Computed values

With HSE06 on r2SCAN geometries, we obtain for an O atom (bonded to 3 Ga; 3.51 Å from the defect) at an O vacancy with one H 2.1 Å away (charge -1; as H on metal; the missing O was bonded to 3 Ga; the metals nearest to the vacant site are Ga at 1.4 Å, Ga at 1.6 Å, Ga at 2.2 Å, Ga at 3.2 Å and Ga at 3.6 Å) in amorphous-phase Ga<sub>2</sub>O<sub>3</sub> (remark: such values missed their lab check; a learned potential made the glass; metals trap two of the electrons) an oxygen-17 quadrupolar coupling C_Q of 5.01 MHz.
With LAK on r2SCAN geometries, we obtain for an O atom (bonded to 2 In and 2 Zn; 3.80 Å from the defect) at interstitial H (charge -1; as H on metal; nearest metals In at 1.8 Å, In at 1.9 Å, Zn at 2.9 Å, In at 3.0 Å and In at 3.2 Å) in a-In-Zn-O (cation ratio In:Zn = 2:1) (remark: such values missed their lab check; a learned potential made the glass; usually not the lowest form at this charge) an oxygen-17 quadrupolar coupling C_Q of -2.24 MHz.
With LAK on r2SCAN geometries, we obtain for an O atom (bonded to 2 In and 1 Ga; 3.71 Å from the defect) at interstitial H (charge -1; as H on metal; nearest metals Zn at 1.7 Å, In at 1.8 Å, In at 2.6 Å, In at 3.3 Å and Ga at 3.7 Å) in amorphous In-Ga-Zn oxide (In:Ga:Zn = 3:2:1) (remark: such values missed their lab check; a learned potential made the glass; usually not the lowest form at this charge) an oxygen-17 quadrupolar coupling C_Q of 5.40 MHz.
Calculations on an O atom (bonded to 2 In and 2 Zn at 1.99 to 2.24 Å) in amorphous In-Ga-Zn oxide (In:Ga:Zn = 2:1:3) (defect-free, quenched sample 7) with HSE06 on r2SCAN geometries (remark: such values missed their lab check; a learned potential made the glass) yield an oxygen-17 quadrupolar coupling C_Q of -2.81 MHz.
Calculations on an O atom (bonded to 3 In and 1 Ga; 3.09 Å from the defect) at an O vacancy (charge 0; the missing O was bonded to 1 In and 2 Ga; nearest metals Ga at 1.7 Å, In at 1.8 Å, Ga at 2.4 Å, Ga at 3.4 Å and Ga at 3.4 Å) in amorphous In-Ga oxide (In:Ga = 1:2) with DFT-r2SCAN (remark: such values missed their lab check; a learned potential made the glass; it may ionize in a larger cell) yield an oxygen-17 quadrupolar coupling C_Q of -2.84 MHz and an EFG asymmetry parameter η of 0.45.
With LAK on r2SCAN geometries, we obtain for an O atom (bonded to 1 In and 2 Ga; 3.68 Å from the defect) at interstitial H (charge -1; as H on metal; nearest metals Ga at 1.6 Å, Zn at 1.8 Å, Ga at 2.8 Å, Ga at 2.9 Å and Ga at 3.0 Å) in a-InGaZnO (In:Ga:Zn = 1:4:1) (remark: such values missed their lab check; a learned potential made the glass; usually not the lowest form at this charge) an oxygen-17 quadrupolar coupling C_Q of 5.40 MHz.
Calculations on an O atom (bonded to 1 In and 3 Zn; 3.74 Å from the defect) at an O vacancy (charge 0; the missing O was bonded to 2 In and 2 Zn; nearest metals In at 1.7 Å, Zn at 1.9 Å, Zn at 2.1 Å, In at 2.9 Å and Zn at 3.2 Å) in a-In-Zn-O (cation ratio In:Zn = 1:5) with DFT-r2SCAN (remark: such values missed their lab check; a learned potential made the glass; it may ionize in a larger cell) yield an oxygen-17 quadrupolar coupling C_Q of 2.61 MHz and an EFG asymmetry parameter η of 0.10.
With DFT-r2SCAN, we obtain for an O atom (bonded to 2 In, 1 Ga and 1 Zn; 3.42 Å from the defect) at an O vacancy (charge 0; the missing O was bonded to 2 In and 1 Ga; nearest metals Ga at 1.5 Å, In at 2.4 Å, In at 2.5 Å, Zn at 2.9 Å and Ga at 2.9 Å) in amorphous In-Ga-Zn oxide (In:Ga:Zn = 2:3:1) (remark: such values missed their lab check; a learned potential made the glass) an oxygen-17 quadrupolar coupling C_Q of -3.04 MHz and an EFG asymmetry parameter η of 0.39.
With LAK on r2SCAN geometries, we obtain for an O atom (bonded to 3 Ga; 3.14 Å from the defect) at an O vacancy (charge 0; the missing O was bonded to 2 Ga and 1 Zn; nearest metals Zn at 1.3 Å, Ga at 1.6 Å, Ga at 2.8 Å, Ga at 3.2 Å and Ga at 3.5 Å) in amorphous Ga-Zn oxide (Ga:Zn = 2:1) (remark: such values missed their lab check; a learned potential made the glass; includes a lasting rearrangement of the glass) an oxygen-17 quadrupolar coupling C_Q of 5.30 MHz.
Calculations on an O atom (bonded to 2 In and 1 Ga; 2.86 Å from the defect) at an O vacancy with one H 2.8 Å away (charge -1; as H on metal; the missing O was bonded to 2 Ga and 2 Zn; the metals nearest to the vacant site are Ga at 1.5 Å, Ga at 1.6 Å, Zn at 2.5 Å, Zn at 2.8 Å and Ga at 3.6 Å) in a-InGaZnO<sub>4</sub> (low density, 5.24 g/cc) with LAK on r2SCAN geometries (remark: such values missed their lab check; a learned potential made the glass; metals trap two of the electrons, and in HSE06 such forms are almost never as stable as charge +1) yield an oxygen-17 quadrupolar coupling C_Q of 4.22 MHz.
Calculations on an O atom (bonded to 2 In, 1 Ga and 1 Zn; to 1 In, 1 Ga and 1 Zn without the defect; 3.69 Å from the defect) at an O vacancy holding two H (charge 0; as two H on metals; the missing O was bonded to 1 In and 2 Ga; nearest metals Ga at 2.0 Å, Ga at 2.2 Å, In at 2.7 Å, In at 3.4 Å and In at 3.6 Å) in a-InGaZnO (In:Ga:Zn = 3:1:1) with HSE06 on r2SCAN geometries (remark: such values missed their lab check; a learned potential made the glass) yield an oxygen-17 quadrupolar coupling C_Q of 4.31 MHz.
With HSE06 on r2SCAN geometries, we obtain for an O atom (bonded to 1 In and 2 Ga; 3.84 Å from the defect) at interstitial H (charge -1; as H on metal; nearest metals Ga at 1.6 Å, Ga at 2.9 Å, In at 3.4 Å, In at 3.4 Å and Ga at 3.5 Å) in a-In-Ga-O (cation ratio In:Ga = 1:5) (remark: such values missed their lab check; a learned potential made the glass; usually not the lowest form at this charge) an oxygen-17 quadrupolar coupling C_Q of 6.23 MHz.
Calculations on an O atom (bonded to 1 Ga and 2 Zn at 1.81 to 1.93 Å) in a-Ga-Zn-O (cation ratio Ga:Zn = 1:1) (melt-quench model no. 4, without defects) with HSE06 on r2SCAN geometries (remark: such values missed their lab check; a learned potential made the glass) yield an oxygen-17 quadrupolar coupling C_Q of 5.16 MHz.
Calculations on an O atom (bonded to 2 In and 2 Ga at 1.86 to 2.48 Å) in amorphous In-Ga oxide (In:Ga = 1:1) (defect-free, quenched sample 5) with DFT-r2SCAN (remark: such values missed their lab check; a learned potential made the glass) yield an oxygen-17 quadrupolar coupling C_Q of -3.21 MHz and an EFG asymmetry parameter η of 0.47.
Calculations on an O atom (bonded to 3 In and 1 Ga at 1.97 to 2.27 Å) in a-In-Ga-O (cation ratio In:Ga = 2:1) (melt-quench model no. 4, without defects) with DFT-r2SCAN (remark: such values missed their lab check; a learned potential made the glass) yield an oxygen-17 quadrupolar coupling C_Q of 2.72 MHz and an EFG asymmetry parameter η of 0.87.
With HSE06 on r2SCAN geometries, we obtain for an O atom (bonded to 3 Zn; 3.47 Å from the defect) at interstitial H (charge +1; as a hydroxyl; nearest metals Zn at 2.4 Å, Zn at 2.5 Å, Zn at 2.6 Å, Zn at 2.8 Å and Zn at 2.8 Å) in amorphous Ga-Zn oxide (Ga:Zn = 1:5) (remark: such values missed their lab check; a learned potential made the glass) an oxygen-17 quadrupolar coupling C_Q of 5.33 MHz.
With LAK on r2SCAN geometries, we obtain for an O atom (bonded to 3 In and 1 Zn; 3.84 Å from the defect) at interstitial H (charge +1; as a hydroxyl; nearest metals In at 2.4 Å, Zn at 2.4 Å, In at 2.7 Å, Zn at 2.7 Å and In at 2.7 Å) in a-In-Zn-O (cation ratio In:Zn = 1:1) (remark: such values missed their lab check; a learned potential made the glass) an oxygen-17 quadrupolar coupling C_Q of 2.38 MHz.
With HSE06 on r2SCAN geometries, we obtain for an O atom (bonded to 3 Ga at 1.82 to 1.98 Å) in a-InGaZnO (In:Ga:Zn = 1:2:1) (melt-quench model no. 8, without defects) (remark: such values missed their lab check; a learned potential made the glass) an oxygen-17 quadrupolar coupling C_Q of -2.87 MHz.
Calculations on an O atom (of a hydroxyl; neighbours Ga at 2.11 Å (which has 6 O), In at 2.27 Å (6 O), In at 2.57 Å (6 O); H at 0.974 Å; 0.97 Å from the defect) at interstitial H (charge +1; as a hydroxyl; nearest metals Ga at 2.4 Å, In at 2.6 Å, In at 2.7 Å, In at 2.8 Å and In at 3.1 Å) in a-In-Ga-O (cation ratio In:Ga = 3:1) with DFT-r2SCAN (remark: such values missed their lab check; a learned potential made the glass) yield an oxygen-17 quadrupolar coupling C_Q of -5.85 MHz and an EFG asymmetry parameter η of 0.31.
With HSE06 on r2SCAN geometries, we obtain for an O atom (bonded to 3 Ga; 2.60 Å from the defect) at interstitial H (charge -1; as H on metal; nearest metals Ga at 1.5 Å, Ga at 2.5 Å, Ga at 2.8 Å, Ga at 2.9 Å and Ga at 2.9 Å) in a-Ga-Zn-O (cation ratio Ga:Zn = 5:1) (remark: such values missed their lab check; a learned potential made the glass; usually not the lowest form at this charge; includes a lasting rearrangement of the glass) an oxygen-17 quadrupolar coupling C_Q of 6.61 MHz.
Calculations on an O atom (bonded to 3 In and 1 Zn; 2.98 Å from the defect) at interstitial H (charge -1; as a hydroxyl; nearest metals Zn at 2.4 Å, In at 2.6 Å, In at 2.9 Å, In at 3.0 Å and In at 3.0 Å) in a-In-Zn-O (cation ratio In:Zn = 5:1) with HSE06 on r2SCAN geometries (remark: such values missed their lab check; a learned potential made the glass; the structure isn't a minimum in HSE06; it may ionize in a larger cell; metals trap two of the electrons, and in HSE06 such forms are almost never as stable as charge +1; includes a lasting rearrangement of the glass) yield an oxygen-17 quadrupolar coupling C_Q of 2.68 MHz.